Calculated properties

We ran RPBE on r2SCAN geometries on vacancy-mediated migration of Ir in titanium disilicide (Fddd) (Ir substituting for Si with an Si vacancy as the initial state, lowest-energy solute-vacancy complex placing Ir on an Ti site, a < b < c setting) (remark: not checked against measurements; activation energies built on it missed their lab check) and found that its barrier to long-range 3D migration is 1.26 eV and its maximum saddle-point energy of the dopant-moving jumps, with the lowest dopant–vacancy pair as zero is 1.26 eV.
When gaseous Al(NH2)3 (name: triamidoaluminium) is calculated with binary-encounter-Bethe (BEB) theory on G0W0 levels//ωB97X-D3(BJ) (remark: not checked against measurements), the electron energy E_max at peak ionization cross section is 72 eV.
When the Mo interstitial (Mo_i) in ordered Ga0.25Al0.75P (P-43m) (atomically ordered alloy) is calculated with HSE06 hybrid DFT (remark: a lower state may be missing; this method missed its lab check on levels), the E_ZPL (hole capture, initial charge 0) is 1.15 eV, the relaxation energy for hole capture in charge state 0 is 0.16 eV, the average phonon energy for hole capture in charge state 0 is 45 meV, the S (Huang–Rhys, lower bound) for h⁺ capture at q = 0 is 3.5, the crossing-point barrier for nonradiative multiphonon hole capture by the center in charge state 0 is 1.57 eV and the luminescence peak if a centre of charge 0 captures a hole radiatively is 1.00 eV.
When an F atom (bonded to C; F-C 1.30 Å; one of 2 alike) of intact adsorbed hexafluorobutadiene on bare monoclinic HfO2(001) (coverage 0.95 per nm²) is calculated with HSE06 ΔSCF on r2SCAN+rVV10 geometries (remark: not checked against measurements; the surface is metastable, as it has a lower form; at best metastable, as a reacted form is lower; a bond of the surface opens), the F 1s core-level shift vs. gas-phase C4F6 (F bonded to C, F–C bond length 1.31 Å) is -0.76 eV.
We ran PW6B95-D3(BJ)//ωB97X-D3(BJ) on the metathesis reaction InH2F + AlH3 → InH3 + AlH2F in the gas phase (remark: not checked against measurements) and found that its ΔH_r(T = 298 K) is -108.8 kJ/mol.
When a surface Ag atom (bonded to 9 Ag, and to Mo of the adsorbate; 0.2 Å below the adsorbate-free surface's top heavy atom) beside the adsorbed product of the step MoCl5 → MoCl4* + Cl* on bare Ag(111) (coverage 0.87 per nm²) is calculated with r2SCAN on r2SCAN+rVV10 geometries (remark: may be in another magnetic state; the product may have lower forms), the ground-state q_Bader(Ag) is -0.08 e and the net Bader charge of the core-ionized silver atom, core-hole charge included is 0.34 e.
When a Ga atom occupying an Al lattice site next to a N atom occupying an O lattice site (Ga_Al–N_O) in theta-alumina (charge 0, spin 1/2, on the Al site with 4 O at a mean 1.77 Å and the O site with 3 Al at a mean 1.79 Å, about C1 symmetry, nucleus: Al with 3 O at 1.75 to 1.79 Å and 1 N at 1.82 Å, 1.82 Å from the atom with the most spin) is calculated with HSE06 hybrid DFT (remark: the isotropic part lacks core polarization), the principal ²⁷Al hyperfine coupling of smallest magnitude is -32.6 MHz, the intermediate-magnitude principal value of the ²⁷Al hyperfine tensor is -33.7 MHz and the largest-magnitude principal value of the ²⁷Al hyperfine tensor is -35.6 MHz.
We ran PBEsol ΔSCF on r2SCAN+rVV10 geometries on a C atom (in C8H10O2Ru; bonded to 3 H and C; one of 2 alike) of the adsorbed product of the step Ru(dmbd)(CO)3 → Ru(dmbd)(CO)2* + CO* (dmbd = 2,3-dimethylbutadiene) on Pt(111)-(2×2)-O (θ = 1/4, fcc sites) (coverage = 0.94/nm2) (remark: its lab check passed, but had no case like this; the program warned about the relaxation's electronic state; the product may have lower forms) and found that its C 1s core-level binding energy relative to E_F (calibrated against one experimental peak) is 284.41 eV.
When a Mg atom occupying an In lattice site next to a P-site vacancy (Mg_In–V_P) in zinc-blende indium phosphide (charge +1, spin 1/2, about C3v symmetry, nucleus: Mg with 3 P at 2.46 Å, part of the defect, 4.65 Å from the atom with the most spin) is calculated with DD-PBE0 on HSE06 geometries (remark: this charge is never the stable one), the ²⁵Mg NQCC is 23.6 MHz and the net spin within the atom's Voronoi cell is 0.051 electrons.
When oxygen vacancy (V_O) in amorphous indium tin zinc oxide with In:Sn:Zn = 3:1:2 (averaged across sites, E_F at the CBM, relative to half the O2 energy) is calculated with DD-PBE0 (remark: a learned potential made the glass; not checked against measurements; some of its traps are shallow in r2SCAN, and may ionise in a larger cell; at some sites another trap is over 1 eV lower), the defect formation energy E^f[X^q] for q = 0 is 3.18 eV.
We ran RPBE//r2SCAN+rVV10 on the reaction HBr(g) → Br(surface) + 1/2 H2(g) on Br adsorbed on clean Mo(100), coverage 2.5 nm⁻² (periodic surface cell, 0.79 nm² in area) (remark: r2SCAN+rVV10 missed its lab check; r2SCAN+rVV10's magnetism here may be an artefact) and found that its mean energy of reaction for building up this coverage from zero is -2.08 eV.
We ran r2SCAN with semicore states on an O atom (bonded to 2 Ga at 1.85 to 1.88 Å) in a-InGaZnO (In:Ga:Zn = 1:4:1) (undefected host, quenched structure no. 7) (remark: such values missed their lab check; a learned potential made the glass) and found that its ¹⁷O quadrupolar coupling constant C_Q is 5.83 MHz.
When the reaction Zr(CH3)Br3* + H* → ZrBr3* + CH4* on Al-terminated D023-ZrAl3(110) is calculated with harmonic transition-state theory on rev-vdW-DF2 (remark: this method missed its lab check on barriers), the base-10 logarithm of the per-site forward rate constant in s⁻¹ at 200 °C and unit coverages is 2.6, the base-10 logarithm of the per-site forward rate constant in s⁻¹ at 300 °C and unit coverages is 4.5, the base-10 logarithm of the per-site forward rate constant in s⁻¹ at 400 °C and unit coverages is 5.8 and the log10(k_rev/s⁻¹) at 300 °C, per site at unit coverages is 4.7.
When the etch step *InF + HF(g) → *InF-F + H (on 1 O) (HF splitting its H-F bond; once the site has reacted with 1 HF) on bare (111) surface of cubic bixbyite In2O3 (simulation box with 1.78 nm² in-plane area) is calculated with r2SCAN+rVV10 (remark: charges from the smooth valence density), the total Bader charge Q of the gas-derived atoms in the adsorbed-product structure is -0.06 e.
When the reaction O-SiH2Me* + NH3 → O-SiHMe(NH2)* + H2 (co-reactant's ligand exchange; following O-H* + SiH3Me → O-SiH2Me* + H2; the grafted Si is bonded to one O of the surface) on OH-terminated α-cristobalite SiO2(101) with 4.9 OH nm⁻² as single silanols (simulation box cross-sectional area: 1.63 nm2) is calculated with transition-state theory on HSE06-D3(BJ)//r2SCAN+rVV10 with a CCSD(T) cluster correction (remark: r2SCAN+rVV10 missed its lab check on barriers; a higher saddle may lie on the way), the decadic logarithm of the unimolecular rate constant (s⁻¹) for reaction of the adsorbed complex at 300 °C is -2.5 and the decadic logarithm of the unimolecular rate constant (s⁻¹) for reaction of the adsorbed complex at 400 °C is -0.6.
When antisite N on the O sublattice next to antisite N on the O sublattice (N_O–N_O) in sinoite (disilicon dinitride oxide) (charge +1, spin 1/2, about Cs symmetry, nucleus: Si with 1 O at 1.62 Å and 3 N at 1.72 to 1.75 Å, 5.59 Å from the atom with the most spin, mean of 2 alike) is calculated with PBEsol on HSE06 geometries (remark: the isotropic part lacks core polarization), the ²⁹Si a_iso is -2.25 MHz and the anisotropic part b of the silicon-29 hyperfine interaction (where A∥ = a + 2b) is -0.22 MHz.
When an Ir atom occupying an In lattice site (Ir_In) in indium gallium zinc oxide (R3m) (ordered model, charge q = 0, n_def = 1×10²⁰ cm⁻³) is calculated with r2SCAN + T-matrix and Boltzmann transport (remark: this method missed its lab check; the real, disordered material conducts heat much less well), the κ_L (⊥ c, 300 K) is 25.8 W/m·K and the lattice contribution to the thermal conductivity in the c direction at 300 K is 16.6 W/m·K.
We ran HSE06 on r2SCAN geometries on an O atom (bonded to 2 In and 2 Zn; to 1 In and 3 Zn without the defect; 2.81 Å from the defect) at an O vacancy holding one H (charge -1; as H on metal; the missing O was bonded to 1 In and 3 Zn; nearest metals Zn at 1.9 Å, Zn at 2.1 Å, Zn at 2.1 Å, In at 2.2 Å and Zn at 3.1 Å) in In-Zn-O in the amorphous phase (In:Zn at. ratio 1:3) (remark: such values missed their lab check; a learned potential made the glass; it may ionize in a larger cell; metals trap two of the electrons, and in HSE06 such forms are almost never as stable as charge +1) and found that its ¹⁷O quadrupolar coupling constant C_Q is -3.14 MHz.
When the product complex (PC) for the ligand exchange SiCl2(CH2CH3)2(g) + Zn(C2H5)2(g) → SiCl(CH2CH3)3(g) + Zn(C2H5)Cl(g) (singlet spin state) is calculated with r2SCAN-D4//ωB97X-D3(BJ) (remark: not checked against measurements), the H(298 K) − ΣH(free reactants, 298 K) is -95.1 kJ/mol.
We ran HSE06 hybrid DFT on a N atom occupying an O lattice site next to a Zn atom occupying a Sn lattice site (N_O–Zn_Sn) in rutile tin dioxide (P4_2/mnm) (charge +2, spin 1/2, about C1 symmetry, nucleus: N with 2 O at 1.35 to 1.36 Å and 1 Zn at 2.17 Å, part of the defect and with the most spin) and found that its ¹⁴N principal hyperfine coupling constant (smallest in magnitude) is 0.64 MHz, its ¹⁴N principal hyperfine coupling constant (middle by magnitude) is -1.27 MHz, its ¹⁴N hyperfine A-tensor eigenvalue with the largest absolute value is 117 MHz and its part of the ¹⁴N hyperfine constant a_iso due to core-electron spin polarization is -38.5 MHz.
When migration of the Ar interstitial in TiAlN2 (I4_1/amd) (ground state Ar_N with the N atom pushed out, slow axis [001]) is calculated with r2SCAN + harmonic transition-state theory (remark: not checked against measurements; the small cell strains the interstitial, raising its energy; the small cell strains the saddle, raising its energy; most of the impurity would be trapped at vacancies, so a measured diffusivity would be lower), the log10 of the diffusion coefficient in m²/s at 100 °C is -40.2, the log10 of the diffusion coefficient in m²/s at 400 °C is -25.1, the log10 of the diffusion coefficient in m²/s at 800 °C is -18.2, the activation energy for diffusion from the Arrhenius slope at 400 °C is 2.49 eV and the base-10 logarithm of the Arrhenius prefactor for diffusion in m²/s at 400 °C is -6.4.
We ran HSE06 ΔSCF on an O atom (bonded to 3 Hf at 2.04 to 2.16 Å; 2.2 Å from the defect's centre; 4.5 Å into the amorphous HfO2 from the SiO2/HfO2 interface nearest the channel's lower face) at an O vacancy (charge 0; 4.5 Å into the amorphous HfO2 from the SiO2/HfO2 interface nearest the channel's upper face) in a stack of film of HfO2 on SiO2-covered Si(001) (remark: atoms' shifts narrowly missed their lab check; one small model of the interface; includes this model's interface dipole) and found that its O 1s BE shift vs. the mean BE inside defect-free a-SiO2 on the channel's top surface is -1.91 eV.
We ran DD-r2SCAN on a Mo atom occupying a Ga lattice site (Mo_Ga) in zinc-blende gallium arsenide (ground-state structure at each charge state q) and found that its elastic dipole P at charge +1, Fermi level at the valence band maximum, with P_ij = P δ_ij (positive for expansion of the host) is 2.5 eV.
We ran HSE06 hybrid DFT on a Fe atom occupying a Si lattice site (Fe_Si) in zinc-blende Si0.5Ge0.5 (an ordered alloy, charge 0, spin 2, about C3v symmetry, nucleus: Ge with 4 Si at 2.39 to 2.40 Å, 6.06 Å from the atom with the most spin, mean of 6 alike) (remark: the isotropic part lacks core polarization) and found that its smallest-magnitude principal value of the ⁷³Ge hyperfine tensor is -1.09 MHz, its ⁷³Ge A-tensor principal component (second largest in magnitude) is -1.15 MHz and its ⁷³Ge principal hyperfine coupling constant (largest in magnitude) is -1.84 MHz.